Simulation summary

Compound	System	Functional	Remark	Result
otherwise H-covered Si(110)	reaction P(SiH3)3(g) → P(SiH3)2* + SiH3* (dissociative adsorption) at two bonded surface atoms (bare Si and bare Si), 1.25 nm² cell	HSE06-D3(BJ)//r2SCAN+rVV10 with a ωB97M-V cluster correction	not checked against measurements	precursor-state adsorption energy before reaction (negative = bound) -1.33 eV; energy of reaction, from isolated reactants to product -2.33 eV
amorphous SiO2 with 4.1 OH per nm²	etch step (*O)3SiF + H2O(g) → (*O)2SiF(OH) + *OH (H2O breaking the Si-O back bond), at a site where one Si atom starts bonded to F at 1.59, O at 1.60, O at 1.63, O at 1.63 Å, 1.45 nm² cell	HSE06-D3(BJ)//r2SCAN+rVV10	not checked against measurements; one patch of a glass that a learned potential made; one site of one small amorphous model; the reference surface relaxed to a lower form; the surface is metastable, as it has a lower form	adsorption energy of the unreacted molecule (negative = exothermic) -0.71 eV; reaction energy referenced to the separated reactants -1.14 eV; energy change of reaction from isolated reactants to product, best site found -1.19 eV